compound; symmetry; theory; calculated band gap Eg [eV]
Y6BiS3; P2_1/m; HSE; 0.00
HfTi2O6; C2/m; DD-r²SCANH with spin-orbit coupling; 5.18
La6TaO12; R-3; r²SCAN; 0.00
Ce3Rh7Sb4; C2/m; r²SCAN; 0.00
Bi(N3)3 (bismuth(III) azide); P-1; DD-r²SCANH with spin-orbit coupling; 3.28
Mg2HgSe3; Cmc2_1; HSE; 2.31
Cu4SnP10; R3m; HSE; 1.04
Zr7Mo(P2O7)8; P-1; PBE0; 2.90